First-principles data

Q: What does GGA-PBEsol give for CaPtGe [Pnma]?
A: The ρ is 8.87 g/cm^3, the signed distance to the hull of all other phases (positive above) is -29 meV/atom and the N(EF) is 0.43 per eV per atom.

Task: estimate the r²SCAN result for TmSc(BO3)2 [R-3].
Answer: ρ 5.17 g/cm^3 and signed distance to the hull of all other phases (positive above) 12 meV/atom

Q: What does r²SCAN give for NaCuTe2 [P21/c]?
A: The ρ is 4.76 g/cm^3, the signed distance to the hull of all other phases (positive above) is 83 meV/atom and the cohesive energy (E_coh) is 2.79 eV/atom.

Q: What does r²SCAN give for KBaRhH6 [F-43m]?
A: The ρ is 3.69 g/cm^3, the signed distance to the hull of all other phases (positive above) is -49 meV/atom and the cohesive energy (E_coh) is 3.07 eV/atom.

Task: estimate the r²SCAN result for HfSi [Cmcm].
Answer: ρ 10.18 g/cm^3, signed distance to the hull of all other phases (positive above) -82 meV/atom, cohesive energy (E_coh) 6.41 eV/atom and N(EF) 0.22 per eV per atom
When HfSi (FeB type, Pnma) is measured, the density is 10.27 g/cm³.

Q: What does r²SCAN+rVV10 give for Ca5Sn2Bi [I4/mcm]?
A: The ρ is 4.28 g/cm^3, the signed distance to the hull of all other phases (positive above) is -3 meV/atom and the cohesive energy (E_coh) is 3.44 eV/atom.

Q: What does r²SCAN give for LiBiTe2 [R-3m]?
A: The ρ is 6.53 g/cm^3 and the cohesive energy (E_coh) is 2.70 eV/atom.

Task: estimate the r²SCAN result for LaPdSn2 [Cmcm].
Answer: ρ 7.90 g/cm^3, signed distance to the hull of all other phases (positive above) -4 meV/atom, cohesive energy (E_coh) 4.49 eV/atom and N(EF) 0.42 per eV per atom

Q: What does r²SCAN give for Tb3GaO6 [Cmc21]?
A: The ρ is 7.95 g/cm^3 and the signed distance to the hull of all other phases (positive above) is -6 meV/atom.

Task: estimate the r²SCAN result for ZrIrZn [Pnma].
Answer: ρ 11.32 g/cm^3, signed distance to the hull of all other phases (positive above) 86 meV/atom, cohesive energy (E_coh) 5.49 eV/atom and N(EF) 0.43 per eV per atom

Task: estimate the r²SCAN result for Ca2GaSi [Amm2].
Answer: ρ 2.96 g/cm^3, signed distance to the hull of all other phases (positive above) -17 meV/atom, cohesive energy (E_coh) 3.52 eV/atom and N(EF) 0.28 per eV per atom

Task: estimate the r²SCAN+U result for Mg24Zn4Ni3SnO32 [I4/mmm].
Answer: ρ 4.49 g/cm^3, signed distance to the hull of all other phases (positive above) 82 meV/atom and N(EF) 0.02 per eV per atom

Task: estimate the r²SCAN result for SrTh31 [Pm-3m].
Answer: ρ 11.64 g/cm^3, signed distance to the hull of all other phases (positive above) 45 meV/atom, cohesive energy (E_coh) 5.75 eV/atom and N(EF) 1.22 per eV per atom

Task: estimate the r²SCAN result for AgIrS2 [R-3m].
Answer: ρ 7.71 g/cm^3, signed distance to the hull of all other phases (positive above) -4 meV/atom and cohesive energy (E_coh) 4.36 eV/atom

Task: estimate the r²SCAN result for ilmenite-type CdGeO3.
Answer: ρ 6.82 g/cm^3, signed distance to the hull of all other phases (positive above) 9 meV/atom and cohesive energy (E_coh) 4.30 eV/atom
As measured, CdGeO3 (diopside type, C2/c) has a density of 5.7 g/cm³ (direct density measurement).

Q: What does r²SCAN give for V2Cu [P21/m]?
A: The ρ is 7.16 g/cm^3, the signed distance to the hull of all other phases (positive above) is 18 meV/atom, the cohesive energy (E_coh) is 4.40 eV/atom and the N(EF) is 0.64 per eV per atom.

Q: What does r²SCAN give for NaHf3N4 [P63/mmc]?
A: The ρ is 10.32 g/cm^3, the signed distance to the hull of all other phases (positive above) is 33 meV/atom, the cohesive energy (E_coh) is 6.61 eV/atom and the N(EF) is 0.15 per eV per atom.

Task: estimate the r²SCAN result for LiDyO2 [P21/c].
Answer: ρ 6.47 g/cm^3 and signed distance to the hull of all other phases (positive above) 13 meV/atom

Task: estimate the r²SCAN result for Sc16InGe7Se32 [P-43m].
Answer: ρ 4.44 g/cm^3, signed distance to the hull of all other phases (positive above) 84 meV/atom, cohesive energy (E_coh) 4.53 eV/atom and N(EF) 0.13 per eV per atom

Q: What does r²SCAN give for Cu24PdTi4Mo3Se32 [I-42m]?
A: The ρ is 5.48 g/cm^3, the signed distance to the hull of all other phases (positive above) is 15 meV/atom, the cohesive energy (E_coh) is 3.85 eV/atom and the N(EF) is 0.22 per eV per atom.

Q: What does r²SCAN+rVV10 give for Y3AlSe6 [Cmc21]?
A: The ρ is 4.95 g/cm^3, the signed distance to the hull of all other phases (positive above) is 2 meV/atom and the cohesive energy (E_coh) is 5.19 eV/atom.

Q: What does r²SCAN+rVV10 give for In8As7P [F-43m]?
A: The ρ is 5.51 g/cm^3, the signed distance to the hull of all other phases (positive above) is 2 meV/atom and the cohesive energy (E_coh) is 3.24 eV/atom.

Task: estimate the r²SCAN+rVV10 result for ZnN2H4Te [P1].
Answer: ρ 3.66 g/cm^3 and cohesive energy (E_coh) 3.14 eV/atom

Task: estimate the r²SCAN result for Y3SbO6 [R-3].
Answer: ρ 5.29 g/cm^3, signed distance to the hull of all other phases (positive above) 192 meV/atom and cohesive energy (E_coh) 6.31 eV/atom

Q: What does r²SCAN+rVV10 give for Ba7B4Se13 [C2/c]?
A: The ρ is 4.89 g/cm^3, the signed distance to the hull of all other phases (positive above) is -34 meV/atom and the cohesive energy (E_coh) is 4.70 eV/atom.

Task: estimate the r²SCAN result for Y5Si2B8 [P4/mbm].
Answer: ρ 4.59 g/cm^3, signed distance to the hull of all other phases (positive above) -16 meV/atom, cohesive energy (E_coh) 6.04 eV/atom and N(EF) 0.29 per eV per atom

Q: What does GGA-PBEsol give for Ca7Mg(O2)8 [P1]?
A: The ρ is 3.25 g/cm^3 and the signed distance to the hull of all other phases (positive above) is 62 meV/atom.

Task: estimate the r²SCAN result for BiNb15N20 [Cm].
Answer: ρ 7.46 g/cm^3, signed distance to the hull of all other phases (positive above) 153 meV/atom, cohesive energy (E_coh) 6.43 eV/atom and N(EF) 0.17 per eV per atom

Q: What does r²SCAN+rVV10 give for Rb2Se2O5 [P1]?
A: The ρ is 3.86 g/cm^3, the signed distance to the hull of all other phases (positive above) is -4 meV/atom and the cohesive energy (E_coh) is 3.74 eV/atom.

Q: What does r²SCAN give for Cu3AlS4 [P-43m]?
A: The ρ is 4.01 g/cm^3, the signed distance to the hull of all other phases (positive above) is 9 meV/atom, the cohesive energy (E_coh) is 4.02 eV/atom and the N(EF) is 0.72 per eV per atom.

Q: What does r²SCAN give for gersdorffite-P213 (NiAsS)?
A: The ρ is 6.02 g/cm^3, the signed distance to the hull of all other phases (positive above) is -21 meV/atom, the cohesive energy (E_coh) is 3.87 eV/atom and the N(EF) is 0.50 per eV per atom.
As measured, it has a density of 5.98 g/cm³ (gersdorffite).

Q: What does r²SCAN give for BaPt2SnBi [P21/m]?
A: The ρ is 11.22 g/cm^3, the signed distance to the hull of all other phases (positive above) is -11 meV/atom, the cohesive energy (E_coh) is 4.58 eV/atom and the N(EF) is 0.42 per eV per atom.